pseudobrookite-type Al$_{2}$TiO$_{5}$; r2SCAN+U; net magnetic moment 0.0 μB/atom
magnesium manganese niobium oxide (Mg$_{2}$MnNb$_{2}$O$_{8}$) (space group C2/c, no. 15); r2SCAN+U; net magnetic moment 0.0 μB/atom
Ag2HgSiS4 (space group Pmn21); r2SCAN+rVV10; net magnetic moment 0.0 μB/atom
Na$_{2}$ZnSiTe$_{4}$ (space group I$\bar{4}$2m, no. 121); r²SCAN; net magnetic moment 0.0 μB/atom
ordered PtSe$_{0.25}$S$_{0.75}$ (space group P$\bar{4}$m2, no. 115); r²SCAN; net magnetic moment 0.0 μB/atom
Ca3Ni4B4N3 (space group I4/mmm); r²SCAN; net magnetic moment 0.0 μB/atom
powellite (CaMoO$_{4}$); r²SCAN; net magnetic moment 0.0 μB/atom
potassium gadolinium iodide (K$_{3}$GdI$_{6}$) (space group P2$_{1}$/c, no. 14); r²SCAN (remark: the magnetic order is undecided); net magnetic moment 0.7 μB/atom
Ag$_{2}$PbGeS$_{4}$ (space group Ama2, no. 40); r²SCAN; net magnetic moment 0.0 μB/atom
TiP-type HfAs; r²SCAN; net magnetic moment 0.0 μB/atom
Na$_{2}$Sc(CO$_{3}$)(PO$_{4}$) (space group P2$_{1}$/m, no. 11); PBE0; net magnetic moment 0.0 μB/atom
cesium lead oxide (Cs$_{2}$PbO$_{3}$) (space group Cmcm, no. 63); r²SCAN; net magnetic moment 0.0 μB/atom
BaZn(CO$_{3}$)F$_{2}$ (space group P6$_{3}$/m, no. 176); r²SCAN; net magnetic moment 0.0 μB/atom
NdFe2Al (space group Pmma); r²SCAN (remark: 4f moments left out; the magnetic order is undecided); net magnetic moment 1.0 μB/atom
lithium hafnium nitride (LiHf$_{2}$N$_{3}$) (space group Cmcm, no. 63); r²SCAN; net magnetic moment 0.0 μB/atom
lithium chromium vanadium oxide (Li$_{3}$CrV$_{4}$O$_{8}$) (space group C2/m, no. 12); r2SCAN+U; net magnetic moment 0.2 μB/atom
niobium telluride (Nb$_{2}$Te) (space group C2/m, no. 12); r²SCAN; net magnetic moment 0.0 μB/atom
rock-salt NbC (space group Fm$\bar{3}$m, no. 225); r2SCAN+rVV10; net magnetic moment 0.0 μB/atom
strontium zinc silicide (Sr$_{2}$ZnSi) (space group P2$_{1}$/m, no. 11); r²SCAN; net magnetic moment 0.0 μB/atom
strontium zirconium oxide (Sr$_{2}$ZrO$_{4}$) (space group P4$_{2}$/ncm, no. 138); r²SCAN; net magnetic moment 0.0 μB/atom
Sn3GeTe4 (space group R3m); r2SCAN+rVV10; net magnetic moment 0.0 μB/atom
intermetallic Ti$_{3}$Ni$_{13}$ (space group P4/mmm, no. 123); GGA-PBEsol (remark: the magnetic order is undecided); net magnetic moment 0.1 μB/atom
yttrium platinum carbide (Y$_{6}$Pt$_{2}$C) (space group P2$_{1}$/c, no. 14); HSE; net magnetic moment 0.0 μB/atom
Li$_{2}$SnTeO$_{6}$ (space group Pnn2, no. 34); HSEsol; net magnetic moment 0.0 μB/atom
intermetallic Tm$_{6}$Ni$_{2}$Pb (space group Immm, no. 71); r²SCAN (remark: 4f moments left out); net magnetic moment 0.0 μB/atom
sodium aluminum germanide (NaAl$_{2}$Ge$_{2}$) (space group P6$_{3}$/mmc, no. 194); r²SCAN; net magnetic moment 0.0 μB/atom
Lu$_{2}$CI$_{2}$ (space group R$\bar{3}$m, no. 166); r2SCAN+D4; net magnetic moment 0.0 μB/atom
CaCuSF (space group P4/nmm); r²SCAN; net magnetic moment 0.0 μB/atom
ZrGeSi (space group C2/c); r²SCAN; net magnetic moment 0.0 μB/atom
copper cadmium chloride (Cu$_{2}$CdCl$_{4}$) (space group P$\bar{4}$2m, no. 111); HSE; net magnetic moment 0.0 μB/atom
hafnium indium carbide (Hf$_{4}$InC$_{3}$) (space group P6$_{3}$/mmc, no. 194); r²SCAN; net magnetic moment 0.0 μB/atom
Sr4LaTi5O15 (space group C2/m); r2SCAN+rVV10; net magnetic moment 0.0 μB/atom